Ho on BeTe(110); r2SCAN with HSE06 band edges (remark: this method failed a lab check: a barrier's change between two contacts on one III–V crystal; this method failed a lab check: a barrier's change between two nitrides or other such compounds on Si or Ge; 4f levels left out); n-SBH 0.871 eV; p-SBH 1.54 eV
orthorhombic strontium carbonate (100) with a fcc gold(111) overlayer, fit 2; r2SCAN+rVV10; shortest interatomic distance across the interface 2.64 Å; dipole potential step across the interface 0.528 eV
Mo(110) on HfO2(001) (baddeleyite structure); r2SCAN+rVV10 (remark: this method failed a lab check: a work of adhesion's change between two substrates); ideal work of separation (W_sep) 2.21 J m⁻²; work of adhesion (capped at twice the metal surface energy) 2.21 J m⁻²; angle of contact 110 °
2D heterostructure tungsten disulfide/WSeTe; r2SCAN+rVV10; adhesion energy 17.9 meV/Å^2; interlayer distance 3.72 Å; interlayer dipole step 0.0863 eV
rhombohedral Sb2Te2Se(0001) on hexagonal tungsten diselenide (0001); r2SCAN+rVV10 with HSE06 band edges; VBM of Sb2Te2Se relative to WSe2 0.272 eV; CBM of Sb2Te2Se relative to WSe2 -0.937 eV
tetragonal BaZrN2(001) with an AlB2-type yttrium disilicide (10-11) overlayer, fit 2; r2SCAN+rVV10; shortest interatomic distance across the interface 3.38 Å; dipole potential step across the interface 1.78 eV
P63/mmc Ti(0001) on Cmc21 Al4CO4(110), fit 2; r2SCAN+rVV10 (remark: this method failed a lab check: work of separation); separation work 2.10 J m⁻²
orthorhombic BaPdS2(110) on tetragonal CdZnTe2(100) [zincblende (110)]; r2SCAN+rVV10 with HSE06 band edges; VBM of BaPdS2 relative to CdZnTe2 -0.494 eV; CBM of BaPdS2 relative to CdZnTe2 -0.821 eV
Pd2Ge/InGaAs2(001); r2SCAN with HSE06 band edges (remark: this method failed a lab check: a barrier's change between two contacts on one III–V crystal; this method failed a lab check: a barrier's change between two nitrides or other such compounds on Si or Ge); n-SBH -0.0229 eV; p-SBH 0.542 eV
Al-terminated Ti2AlC(0001) with a calcium(111) overlayer; r2SCAN+rVV10; ideal work of separation (W_sep) 1.60 J m⁻²; work of adhesion (capped at twice the metal surface energy) 1.12 J m⁻²; angle of contact 0 °; interfacial distance 2.51 Å
P63/mmc PdTe(10-10) on P4mm PbTiO3(100); r2SCAN+rVV10; shortest interatomic distance across the interface 3.00 Å; dipole potential step across the interface -0.0837 eV
Mo2N (I41/amd), (100) surface; DFT (r2SCAN); surface formation energy 2.02 J m⁻²